First-principles data

methyl-functionalized amorphous SiO₂ (model of SiOCH) with 2.8 Si-CH₃/nm² and 1.4 OH/nm², reaction O-H* + Si2Cl6 → O-SiCl3* + SiHCl3, 1.45 nm² cell by ωB97M-V//r²SCAN+rVV10 (remark: not checked against measurements; one patch of a glass that a learned potential made; the slab may have a lower form) => adsorbed-product state energy with respect to the isolated reactants -2.17 eV, reaction energy to the fully separated products, referenced to the separated reactants -1.56 eV, energy cost of desorbing the volatile by-product 0.61 eV
monoclinic P21/c HfO₂ with 3.12% cation-site Ba doping and 1.56% of O sites vacant for charge compensation, clamped to the polar phase's (001) plane at +1% biaxial strain, in its own lowest orientation, one quasi-random Hf31BaO63 cell by r²SCAN+rVV10 => volume per cation 34.67 Å³, (σxx + σyy)/2 with z along the plane normal, tensile positive 3.4 GPa
amorphous ternary oxide containing indium and gallium in a mole ratio of 3 to 1, hydroxyl's O at an O vacancy holding two H (charge +2) by r2SCAN meta-GGA (remark: such values missed their lab check; a learned potential made the glass; some sites include a lasting rearrangement of the glass) => site-averaged magnitude of C_Q for ¹⁷O (4 sites) 5.32 MHz, ¹⁷O NMR quadrupolar coupling magnitude abs(C_Q), lowest of 4 sites 4.51 MHz, maximum magnitude of the ¹⁷O quadrupolar coupling constant C_Q over 4 sites 6.27 MHz, 1σ spread in the magnitude of C_Q(¹⁷O) across 4 sites 0.72 MHz
Ge(100)-(2×1), with one H on each dimer atom, ordered monolayer of the alkene C10H20 (Ge-H* + R-CH=CH2 → Ge-CH2CH2R*, R = octyl), 3.13 molecules per nm², 1 per cell by optB88-vdW on rev-vdW-DF2 geometries (remark: this kind of calculation missed its lab check; such changes were mostly too negative) => coating-induced work function change Δφ from the vacuum level shift under flat-band conditions -0.68 eV
monoclinic HfO₂ (space group P2₁/c, #14), gold-on-hafnium substitution (Au_Hf) by HSE06 hybrid DFT (remark: spin-orbit coupling matters here, and is left out; less sure for a partly filled d or f shell; the host's gap may be too narrow) => (+/-) thermodynamic transition level above the valence band edge 1.37 eV, (+/-) thermodynamic transition level below the conduction band edge 4.32 eV
gas-phase reaction GaMe2(NEtMe) → GaHMe2 + MeN=CHMe by ωB97M(2)//PBE0-D3(BJ) (remark: not checked against measurements) => enthalpy of activation at 298 K (one step) 152.2 kJ/mol
SiGe (space group F-43m) doped with B to 1.5×10²¹ cm⁻³ (6.25% substitution of Si), ordered alloy, periodic array of neutral dopants, at the undoped r2SCAN lattice, no spin-orbit coupling by LAK on r²SCAN geometries (remark: not checked against measurements) => E_VBM − EF 0.441 eV, E_CBM − EF 1.532 eV
thermal ALD of Ru on Ru(0001) from Ru(C6H6)(chd), then H2O, doses: 10 Pa for 2 s then 100 Pa for 10 s, with 5 s purges, chd: 1,3-cyclohexadiene by a mean-field microkinetic model on rev-vdW-DF2 (worse than guessing on published processes) (remark: this model missed its lab check; the model has no sink for the precursor's carbon, so any that stays limits growth; self-limited growth; growth that counts as self-limited may still rise with the dose) => net growth per cycle of ruthenium at a deposition temperature of 300 °C 1.9 atoms/nm², net growth per cycle of ruthenium at a deposition temperature of 400 °C 2.1 atoms/nm²
a single Ru adatom on Ag(100) by RPBE (remark: the same calculation in r2SCAN+rVV10 missed its lab check on barriers) => hopping diffusion barrier E_hop along the lowest-barrier direction 0.751 eV, activation barrier for atomic exchange between the adatom and the surface layer 0.330 eV
Si, substitutional silver atom (Ag_Si), charge -2, spin 1/2, about C1 symmetry, nucleus: Si with 4 Si at 2.36 to 2.37 Å, 7.64 Å from the atom with the most spin by HSE06 hybrid DFT (remark: the isotropic part lacks core polarization) => isotropic HFCC of ²⁹Si -30.3 MHz, anisotropic ²⁹Si hyperfine constant b (A∥ = a + 2b) -3.44 MHz
amorphous form of In₂O₃, In atom (bonded to 5 O at 2.06 to 2.25 Å), defect-free, quenched sample 3 by LAK on r²SCAN geometries (remark: such values missed their lab check, which had only other elements; a learned potential made the glass) => indium-115 quadrupolar coupling C_Q 294 MHz
substitutional H on an O site in amorphous tin zinc oxide (Sn/Zn = 1/2), charge +1, with H bonded to Sn at 1.82 Å, Sn at 2.18 Å, and 2.67 Å from the nearest O by r2SCAN meta-GGA (remark: a learned potential made the glass; this method's wavenumbers just missed their lab check) => highest harmonic vibrational frequency of H 1468 cm^-1, q_Bader(H) -0.44 e